## NaF(100) grown on Zr$_{3}$GeO$_{8}$(001)
r²SCAN+rVV10 with HSE06 band edges results
valence band discontinuity ΔE$_{v}$ (positive if higher in the film): -1.45 eV
conduction band discontinuity ΔE$_{c}$ (positive if higher in the film): 1.67 eV

## AlN(11$\bar{2}$0) grown on BiGaO$_{3}$(010)
r²SCAN+rVV10 with HSE06 band edges results
valence band discontinuity ΔE$_{v}$ (positive if higher in the film): 0.556 eV
conduction band discontinuity ΔE$_{c}$ (positive if higher in the film): 3.26 eV

## LiF(100) grown on CaMg$_{2}$As$_{2}$(10$\bar{1}$1)
r²SCAN+rVV10 with HSE06 band edges results
valence band discontinuity ΔE$_{v}$ (positive if higher in the film): -6.34 eV
conduction band discontinuity ΔE$_{c}$ (positive if higher in the film): 3.67 eV

## SnO$_{2}$(100) grown on BiScO$_{3}$(010), lattice match 2
r²SCAN+rVV10 with HSE06 band edges results
valence band discontinuity ΔE$_{v}$ (positive if higher in the film): -0.758 eV
conduction band discontinuity ΔE$_{c}$ (positive if higher in the film): -1.49 eV